Computed values

| compound | symmetry | case | functional | remark | result |
|---|---|---|---|---|---|
| Sc$_{3}$TiN$_{4}$ | Cmmm | - | DFT-r2SCAN | - | volume 10.8 Å³/atom |
| Ni$_{3}$SeO$_{6}$ | R3 | - | r2SCAN+U | - | shear modulus G 91 GPa; elastic modulus 234 GPa |
| (110) Ba$_{2}$ThO$_{4}$ surface | Pbam | - | DFT-r2SCAN | - | surface formation energy 0.73 J/m^2 |
| ZrTi2PdO | I4/mcm | - | DFT-r2SCAN | - | largest site-resolved magnetic moment 0.29 μ_B; saturation magnetisation μ_0M_s 0.00 T; absolute value of the spin polarization at E$_{F}$ 0.00 %; energy of the lowest non-ferromagnetic order relative to the ferromagnetic state -16 meV per magnetic atom |
| Ti$_{4}$CO | I$\bar{4}$m2 | - | DFT-r2SCAN | - | α²F-weighted log-average phonon energy from r2SCAN 21.9 meV; intrinsic London penetration depth calculated with r²SCAN 88 nm; ξ$_{0}$ (clean limit, r2SCAN) 153 nm; relative width of the superconducting gap distribution on the Fermi surface (r2SCAN functional) 48 %; λ$_{ep}$⟨(ħω)²⟩ with the r²SCAN functional 597 meV² |
| Ti$_{4}$Al$_{2}$CO | P$\bar{3}$m1 | - | DFT-r2SCAN | - | volume 13.4 Å³/atom |
| Ti$_{2}$NbO$_{6}$ | P4$_{2}$/mnm | - | DFT-r2SCAN | - | minimum plasma frequency over polarization directions 2.62 eV; intermediate-to-maximum principal plasma frequency ratio 0.90; α$_{sol}$ (flat surface) 75 %; T$_{vis}$ (daylight, 10 nm thick film) 95 %; plasmonic quality factor −ε$_{1}$/ε$_{2}$ at 633 nm 0.00; R(633 nm) 9 % |
| Ba2V3O9 | P21 | - | r2SCAN+U | - | frequency of the lowest-lying optical mode 45 1/cm |
| Cd3Ga2Ge3O12 | Ia-3d | - | an independent-particle absorption spectrum (r2SCAN, shifted to HSE06's gap) | 0.68 eV above the gap | E(α = 1 μm⁻¹) 4.42 eV |
| TeSe5 | C2 | - | DFT-r2SCAN | - | crystal density 4.78 g/cm3; decomposition energy (negative if stable) 1 meV atom⁻¹; E$_{coh}$ 2.49 eV per atom |
| Mg$_{3}$MoO$_{6}$ | R3 | - | DFT-r2SCAN | - | ΔH$_{f}$ -2.64 eV per atom |
| Al$_{2}$CS | P$\bar{3}$m1 | - | r2SCAN+rVV10 | - | ΔH$_{f}$ -0.73 eV per atom |
| Cu$_{8}$In | P$\bar{3}$1m | - | DFT-r2SCAN | - | volume 12.5 Å³/atom |
| cadmium tetraphosphide (CdP$_{4}$) | P2$_{1}$/c | - | Boltzmann equation in the hybrid HSE06 | - | wave-like tunneling fraction of κ$_{L}$ at room temperature from the Boltzmann transport equation with HSE06 13.88 %; ratio of maximum to minimum directional lattice thermal conductivity at room temperature from the Boltzmann transport equation with HSE06 2.34; lattice thermal conductivity along the least conductive direction at room temperature (BTE, HSE06) 0.56 W m-1 K-1; HSE06-BTE average phonon linewidth normalized by frequency at room temperature 6.78 %; HSE06 lattice thermal conductivity κ$_{lat}$ at room temperature, averaged over x, y and z 1.01 W m-1 K-1 |
| Ba2CaWO6 | I4/m | (112) surface | DFT-r2SCAN | - | surface formation energy 1.14 J/m^2 |
| BiInTe$_{2}$ | R$\bar{3}$m | - | DFT-HSE06 | - | crystal density 7.12 g/cm3; decomposition energy (negative if stable) 65 meV atom⁻¹ |
| Y5In2O2 | Imma | - | r2SCAN with the coupling to phonons | - | linear specific heat coefficient γ$_{el}$ (r2SCAN, incl. any SOC correction) 12.27 mJ/(mol K²) |
| Lu$_{2}$Co$_{2}$Zn | Cmmm | - | DFT-r2SCAN | - | largest site-resolved magnetic moment 1.41 μ_B; saturation magnetisation μ_0M_s 0.00 T; absolute value of the spin polarization at E$_{F}$ 0.00 %; energy of the lowest non-ferromagnetic order relative to the ferromagnetic state -31 meV per magnetic atom |
| Ca$_{5}$Te$_{4}$S | I$\bar{4}$m2 | - | HSEsol, of the electrons alone, at long wavelengths | - | birefringence δ 0.033; refractive index 2.078 |
| YCuS2 | Pnma | - | Boltzmann equation in r2SCAN | - | r2SCAN BTE coherent share of κ$_{lat}$ at room temperature 12.46 %; ratio of κ$_{L}$ in the most conductive direction to that in the least conductive at room temperature (Boltzmann transport, r²SCAN) 1.36; r2SCAN BTE phonon thermal conductivity κ$_{ph}$ in the direction of poorest heat conduction at room temperature 1.49 W m-1 K-1; average relative linewidth ⟨Γ/ω⟩ at room temperature from the r2SCAN phonon Boltzmann equation 5.72 %; directionally averaged lattice thermal conductivity κ$_{L}$ at room temperature from the r2SCAN phonon BTE 1.75 W m-1 K-1 |
| Mn$_{4}$RuAl$_{5}$ | Pmmm | - | DFT-r2SCAN | - | shear modulus G 84 GPa; elastic modulus 200 GPa |
| 3R-niobium disulfide | - | - | rev-vdW-DF2 | - | magnetization M 0.00 μ_B/atom |
| Pd$_{7}$Se$_{2}$ | P2$_{1}$/c | - | r2SCAN+rVV10 | - | bulk modulus 155 GPa |
| CaIrSn | Pnma | - | DFT-r2SCAN | - | shear modulus G 32 GPa; elastic modulus 87 GPa |
| (111) CaNd$_{2}$ZrN$_{4}$ surface | Fmm2 | - | DFT-r2SCAN | - | surface formation energy 1.18 J/m^2 |
| Sr$_{3}$Ag | Cmcm | - | DFT-r2SCAN | the magnetic order is undecided | magnetization M 0.04 μ_B/atom |
| AgMg2GaS4 | I-42m | - | phonons at Γ and the response to a field (r2SCAN) | - | static permittivity entered in the AMSET transport calculation 7.3; effective polar optical phonon energy 45 meV |
| UMn | Fd$\bar{3}$m | - | DFT-r2SCAN | - | largest site-resolved magnetic moment 3.15 μ_B; saturation magnetisation μ_0M_s 0.34 T; absolute value of the spin polarization at E$_{F}$ 82 % |
| gallium iodate (Ga(IO$_{3}$)$_{3}$) | P6$_{3}$ | - | G0W0 from r2SCAN, before the exciton | - | computed G0W0 band gap without excitonic effects 5.67 eV |
| AlSiCN | Pmn2$_{1}$ | temperature: 900, bands: hse06, carriers: holes, doping: 19 | strained cells' stresses (r2SCAN+rVV10) | - | longitudinal elastic modulus (AMSET input) 433 GPa |
| luzonite-type In3GaAs4 | P-43m | - | r2SCAN+rVV10, without spin-orbit coupling, at 300 K | - | DOS effective mass of electrons m$_{de}$ 0.02 m_0; hole density-of-states effective mass 1.49 m_0 |
| Cs2Li2TiO4 | P-1 | (001) surface | DFT-r2SCAN | - | surface formation energy 0.37 J/m^2 |